Simulation summary

Task: estimate the r²SCAN result for ordered Sn₀.₅Si₀.₅O₂ (Cmmm) (under biaxial strain of -4.5% in the (001) plane).
Answer: maximum distance from Sn to its first-shell neighbors 2.010 Å and out-of-plane strain ε⊥ for the (001) orientation 3.520 %

Q: What does r²SCAN give for In₈SnPb (C2/m) (under biaxial strain of -0.8% in the (010) plane)?
A: The maximum distance from Sn to its first-shell neighbors is 3.815 Å.

Task: estimate the r²SCAN result for PbCdSn2Se4 (P2/m) (-1.5% uniaxial strain along [100]).
Answer: maximum distance from Sn to its first-shell neighbors 3.055 Å

Task: estimate the r²SCAN result for Sc6Sn2SiTe3 (C2/m) (at 1.5 GPa).
Answer: maximum distance from Sn to its first-shell neighbors 2.869 Å and relative volume change -2.208 %

Q: What does r²SCAN give for CaSnO₃ (Cmcm) (uniaxial [100] strain of -1%)?
A: The maximum distance from Sn to its first-shell neighbors is 2.098 Å and the average strain perpendicular to the loading direction is 0.162 %.

Q: What does r²SCAN give for η-AuSn₄ (Ccce) (uniaxial [100] strain of +1.6%)?
A: The maximum distance from Sn to its first-shell neighbors is 3.067 Å and the average strain perpendicular to the loading direction is -0.603 %.

Q: What does r²SCAN give for ordered Sn₀.₂₅Si₀.₇₅ (Cmcm)?
A: The maximum distance from Sn to its first-shell neighbors is 2.677 Å.

Task: estimate the r2SCAN+D3(BJ) result for SnGe5P6 (Cm) (at 1.5 GPa).
Answer: maximum distance from Sn to its first-shell neighbors 2.598 Å and relative volume change -3.729 %

Q: What does r²SCAN give for Sr₃Ga₂SnSi (Imm2)?
A: The maximum distance from Sn to its first-shell neighbors is 2.665 Å.

Task: estimate the r²SCAN result for Si₆GeCSn₄ (C2) (under biaxial strain of -1.2% in the (001) plane).
Answer: maximum distance from Sn to its first-shell neighbors 2.612 Å and out-of-plane strain ε⊥ for the (001) orientation 0.991 %

Task: estimate the r²SCAN result for ordered Sn₀.₅Ge₀.₂₅Si₀.₂₅ (Pmm2) (under biaxial strain of +1.5% in the (001) plane).
Answer: maximum distance from Sn to its first-shell neighbors 2.785 Å and out-of-plane strain ε⊥ for the (001) orientation -1.232 %

Q: What does r²SCAN give for CdPtSn₂O₆ (Cmmm) (at 6 GPa)?
A: The maximum distance from Sn to its first-shell neighbors is 2.066 Å and the relative volume change is -3.069 %.